Simulation summary

At the DFT (r2SCAN) level, Ga5Sr (No. 191) shows an E_form of -0.27 eV/atom.
At the r2SCAN+D3(BJ) level, AgSb2F12 (P-1) shows a density of states N(E) averaged over approximately EF ± 0.4 eV of 0.209 states/eV per atom.